Calculations on ZnRe2O8 (space group P-3m1) with r2SCAN+rVV10 yield a formation energy of -1.7 eV atom⁻¹.